Calculated properties

compound  symmetry  method  remark  Pockels coefficient (r41) [pm/V]
ordered Mg₀.₇₅Zn₀.₂₅Se  P4̄3m, cubic  r2SCAN and r2SCAN+rVV10  signs depend on the cell's orientation  -0.63